Simulation summary

Calculations on Li₆MoN₄ in P4₂/nmc with DFT (r2SCAN) yield an ε(0) of 9.8.

Calculations on InGaAs₂ in I4̄2d with r²SCAN and r²SCAN+rVV10 yield an ε(0) of 14.8.

With PBEsol+U, we obtain for CoMnO3 in R-3 an ε(0) of 16.3.

With r²SCAN+U and HSE06, we obtain for low-temperature tetragonal (LTT) Nd₂NiO₄ an ε(0) of 18.3.

With r²SCAN and r²SCAN+rVV10, we obtain for CdC₅ONH₅Cl₂ in C2/c an ε(0) of 5.9.

With DFT (r2SCAN), we obtain for sodium tetrahydroxyborate in P2₁2₁2₁ an ε(0) of 5.6.

With r²SCAN and r²SCAN+rVV10, we obtain for MgGa₂Te₄ in I4̄ an ε(0) of 10.3.

With DFT (r2SCAN), we obtain for LaZnAsO in R3̄m an ε(0) of 20.1.